Formula & Space group & Method & Result \\
\hline
PdCu$_2$Ag & P4/mmm & r2SCAN & elastic constant (C11) 205 GPa; elastic constant (C12) 108 GPa; elastic constant (C13) 140 GPa; elastic constant (C33) 159 GPa; elastic constant (C44) 79.8 GPa; elastic constant (C66) 58.9 GPa \\
La$_3$Zn$_3$Al & C2/m & r2SCAN & elastic constant (C44) 33.2 GPa; elastic constant (C55) 3.2 GPa; elastic constant (C66) 19.2 GPa; elastic constant (C15) -5.1 GPa; elastic constant (C25) -1.6 GPa; elastic constant (C35) 2.6 GPa \\
CoRh$_5$Ga$_4$ & P4/mmm & r2SCAN & elastic constant (C11) 313 GPa; elastic constant (C12) 159 GPa; elastic constant (C13) 159 GPa; elastic constant (C33) 315 GPa; elastic constant (C44) 94.1 GPa; elastic constant (C66) 101 GPa \\
Mg$_2$Ga$_6$Sn & Imm2 & r2SCAN & elastic constant (C44) 34.8 GPa; elastic constant (C55) 15.1 GPa; elastic constant (C66) 23.9 GPa \\
FeTeBr$_7$ & P1 & r2SCAN+U+rVV10 & elastic constant (C44) 6.6 GPa; elastic constant (C55) 6.7 GPa; elastic constant (C66) 7.9 GPa; elastic constant (C14) 0.3 GPa; elastic constant (C15) -0.8 GPa; elastic constant (C16) 1.0 GPa \\
Eu$_2$P$_3$O$_{10}$ & Cm & r2SCAN & elastic constant (C44) 41.9 GPa; elastic constant (C55) 33.8 GPa; elastic constant (C66) 41.7 GPa; elastic constant (C15) 16.2 GPa; elastic constant (C25) -2.9 GPa; elastic constant (C35) 0.8 GPa \\
Dy2Mo3Si4 & P21/c & r2SCAN & elastic constant (C11) 294 GPa; elastic constant (C12) 113 GPa; elastic constant (C13) 94.2 GPa; elastic constant (C22) 290 GPa; elastic constant (C23) 88.2 GPa; elastic constant (C33) 322 GPa \\
ErCrB$_4$ & Pbam & r2SCAN & elastic constant (C11) 529 GPa; elastic constant (C12) 72.2 GPa; elastic constant (C13) 70.9 GPa; elastic constant (C22) 526 GPa; elastic constant (C23) 76.6 GPa; elastic constant (C33) 413 GPa \\
Co$_3$Ni & C2/m & r2SCAN & elastic constant (C46) 45.8 GPa \\
Pd$_8$Cu$_3$ & C2/m & r2SCAN & elastic constant (C46) -0.6 GPa \\
Ca$_7$Sn$_3$N$_2$ & Cmmm & r2SCAN & elastic constant (C11) 110 GPa; elastic constant (C12) 27.2 GPa; elastic constant (C13) 24.2 GPa; elastic constant (C22) 88.1 GPa; elastic constant (C23) 26.7 GPa; elastic constant (C33) 110 GPa \\
TiPdAl2 & P4/mmm & r2SCAN & elastic constant (C11) 217 GPa; elastic constant (C12) 90.8 GPa; elastic constant (C13) 122 GPa; elastic constant (C33) 177 GPa; elastic constant (C44) 114 GPa; elastic constant (C66) 80.5 GPa \\
EuCu4Al8 & I4/mmm & r2SCAN & elastic constant (C11) 206 GPa; elastic constant (C12) 63.2 GPa; elastic constant (C13) 53.0 GPa; elastic constant (C33) 210 GPa; elastic constant (C44) 72.7 GPa; elastic constant (C66) 78.5 GPa \\
CsCaP$_3$O$_9$ & Pnma & r2SCAN & elastic constant (C11) 33.9 GPa; elastic constant (C12) 27.4 GPa; elastic constant (C13) 26.1 GPa; elastic constant (C22) 82.5 GPa; elastic constant (C23) 27.2 GPa; elastic constant (C33) 75.3 GPa \\
C$_{10}$H$_{14}$N$_3$NaO$_5$S & P-1 & r2SCAN+rVV10 & elastic constant (C24) -1.8 GPa; elastic constant (C25) -0.4 GPa; elastic constant (C26) -0.6 GPa; elastic constant (C34) -12.6 GPa; elastic constant (C35) -18.7 GPa; elastic constant (C36) 6.0 GPa \\
Bi$_6$GeSe$_{10}$ & R-3m & r2SCAN+rVV10 & elastic constant (C11) 88.5 GPa; elastic constant (C12) 24.5 GPa; elastic constant (C13) 20.5 GPa; elastic constant (C33) 38.9 GPa; elastic constant (C44) 20.0 GPa; elastic constant (C14) -9.9 GPa \\
GdV$_2$O$_4$ & C2 & r2SCAN+U & elastic constant (C46) -0.2 GPa \\
Ba5Ho8Zn4O21 & I4/m & r2SCAN & elastic constant (C11) 240 GPa; elastic constant (C12) 82.3 GPa; elastic constant (C13) 71.2 GPa; elastic constant (C33) 298 GPa; elastic constant (C44) 44.8 GPa; elastic constant (C66) 64.3 GPa \\
ScRuCuZn & Pmmm & r2SCAN & elastic constant (C11) 180 GPa; elastic constant (C12) 133 GPa; elastic constant (C13) 123 GPa; elastic constant (C22) 203 GPa; elastic constant (C23) 90.1 GPa; elastic constant (C33) 213 GPa \\
LaIr$_2$GaSi & I4mm & r2SCAN & elastic constant (C11) 272 GPa; elastic constant (C12) 108 GPa; elastic constant (C13) 86.9 GPa; elastic constant (C33) 195 GPa; elastic constant (C44) 90.6 GPa; elastic constant (C66) 112 GPa \\
Y3GaC3 & Pmma & r2SCAN & elastic constant (C44) 51.5 GPa; elastic constant (C55) 52.8 GPa; elastic constant (C66) 48.1 GPa \\
C$_{24}$H$_{27}$NO$_6$ & P1 & r2SCAN+rVV10 & elastic constant (C44) 5.6 GPa; elastic constant (C55) 4.4 GPa; elastic constant (C66) 6.8 GPa; elastic constant (C14) 0.7 GPa; elastic constant (C15) -0.1 GPa; elastic constant (C16) 1.5 GPa \\
Li$_2$(BH$_4$)(NH$_2$) & R-3 & r2SCAN & elastic constant (C15) -0.8 GPa \\
Ti$_4$Mo$_3$Ir & Pmmm & r2SCAN & elastic constant (C44) 79.4 GPa; elastic constant (C55) 36.3 GPa; elastic constant (C66) 29.3 GPa \\
GaLa₄PS₂ & P2/m & r2SCAN+rVV10 & elastic constant (C46) 21.2 GPa \\
YAg$_2$AsSe$_4$ & P2/m & r2SCAN & elastic constant (C11) 78.2 GPa; elastic constant (C12) 45.9 GPa; elastic constant (C13) 54.5 GPa; elastic constant (C22) 117 GPa; elastic constant (C23) 50.8 GPa; elastic constant (C33) 103 GPa \\
MoP & Pnma & r2SCAN & elastic constant (C11) 321 GPa; elastic constant (C12) 98.5 GPa; elastic constant (C13) 180 GPa; elastic constant (C22) 296 GPa; elastic constant (C23) 139 GPa; elastic constant (C33) 423 GPa \\
TiCo$_2$Ga$_5$ & I4/mmm & r2SCAN & elastic constant (C11) 226 GPa; elastic constant (C12) 75.0 GPa; elastic constant (C13) 95.9 GPa; elastic constant (C33) 214 GPa; elastic constant (C44) 80.2 GPa; elastic constant (C66) 91.8 GPa \\
VAsO2 & C2/m & r2SCAN+U & elastic constant (C46) -8.4 GPa \\
C$_6$H$_4$CaN$_2$O$_5$ & P2$_1$/c & r2SCAN+rVV10 & elastic constant (C11) 61.4 GPa; elastic constant (C12) 10.6 GPa; elastic constant (C13) 20.2 GPa; elastic constant (C22) 62.9 GPa; elastic constant (C23) 28.5 GPa; elastic constant (C33) 83.6 GPa \\
MgCdSe$_2$ & Cm & r2SCAN+rVV10 & elastic constant (C11) 82.2 GPa; elastic constant (C12) 34.8 GPa; elastic constant (C13) 39.5 GPa; elastic constant (C22) 78.7 GPa; elastic constant (C23) 43.9 GPa; elastic constant (C33) 72.0 GPa \\
LaZrNi$_2$Ge$_2$ & P-3m1 & r2SCAN & elastic constant (C11) 225 GPa; elastic constant (C12) 78.9 GPa; elastic constant (C13) 71.4 GPa; elastic constant (C33) 165 GPa; elastic constant (C44) 57.0 GPa; elastic constant (C14) 15.3 GPa \\